According to Meep, on r²SCAN, Hf4GaN2 (P63/mmc) has a wire-grid extinction ratio at 365 nm of 26.2 dB and a wire-grid transmittance at 365 nm of 66 %.
At the the Bethe-Salpeter equation for an X-ray absorption spectrum (on r²SCAN's bands) level, Ba2ZnO3 (No. 15) (remark: at one of O's 4 sites) shows a cross-section at the first peak of the O K edge by the Bethe-Salpeter equation of 1.75 Mb.
According to r²SCAN, ZrTa3C4 (No. 139) has a root-mean-square Fermi velocity of 8.55 10⁵ m/s, a plasma frequency along a of 7.33 eV, a plasma frequency along b of 7.33 eV and a plasma frequency along c of 6.15 eV.
At the r²SCAN level, FeCoB2 (No. 11) shows a shear modulus of 158 GPa and a Young's modulus of 396 GPa.
At the r²SCAN level, Cu2ZnGeSe2S2 (No. 31) shows a computed Kane energy of the transition across the least direct gap of 1.15 eV.
At the Boltzmann equation in r²SCAN, with Sb's mass set to 209 level, ZrSbO4 (P-1) (temperature: 300, mass of: Sb, mass: 209.0) shows a mean lattice thermal conductivity at 300 K by the Boltzmann equation in r2SCAN, with one element's mass changed of 1.82 W/(m K), a lattice thermal conductivity in its best direction at 300 K by the Boltzmann equation in r2SCAN, with one element's mass changed of 2.07 W/(m K), a lattice thermal conductivity in its worst direction at 300 K by the Boltzmann equation in r2SCAN, with one element's mass changed of 1.57 W/(m K), a ratio of the best direction's lattice thermal conductivity to the worst's at 300 K by the Boltzmann equation in r2SCAN, with one element's mass changed of 1.32, a mean lattice thermal conductivity with one isotope of each element at 300 K by the Boltzmann equation in r2SCAN, with one element's mass changed of 1.82 W/(m K) and a mean width of the phonons, as a share of their frequency, at 300 K by the Boltzmann equation in r2SCAN, with one element's mass changed of 3.95 %.
At the an independent-particle absorption spectrum (r²SCAN, shifted to HSE06's gap) level, Ag2HgSiSeS3 (No. 8) (gap: HSE06, wavelength: 589, thickness: 500) shows a computed height of the onset of absorption above the band gap of 0.26 eV, a refractive index at 589 nm of 2.85 and a birefringence at 589 nm of 0.150.
According to r²SCAN, Hf6NiAl2 (No. 189) has a ratio of the second-greatest to the greatest of the three principal plasma energies of 0.31, a share of sunlight that a flat surface absorbs of 45 %, a transmittance of daylight through a film 10 nm thick of 21 %, a plasmonic quality −ε1/ε2 at 633 nm of 0.00, a reflectance at 633 nm of 52 % and a contrast of the reflectance between polarisations at 633 nm of 2 points.
According to r²SCAN, SrNi6Ge4 (No. 187) has a bulk modulus of 144 GPa.
According to r²SCAN, thiospinel CuTi2S4 (Fd-3m) has a spin polarisation of the current, negative for the minority spin of 47 %, a lowest plasma frequency of any direction of 2.31 eV, a highest plasma frequency of any direction of 2.31 eV, a resistivity times mean free path of 27.6 10⁻¹⁶ Ω m², a resistivity times mean free path, along the best axis of 27.6 10⁻¹⁶ Ω m² and a resistivity times mean free path, along the worst axis of 27.6 10⁻¹⁶ Ω m².
According to PBEsol, Sr2Au3Bi (No. 11) has a density of 10.57 g/cm³, an energy above competing phases of 30 meV/atom and a states at Fermi level of 0.48 per eV per atom.
At the r²SCAN+rVV10 level, Ti2NbBi (P42/mmc) shows a ratio of the second-greatest to the greatest of the three principal plasma energies of 1, a share of sunlight that a flat surface absorbs of 42 %, a transmittance of daylight through a film 10 nm thick of 21 %, a plasmonic quality −ε1/ε2 at 633 nm of 0.03, a reflectance at 633 nm of 58 % and a contrast of the reflectance between polarisations at 633 nm of 5 points.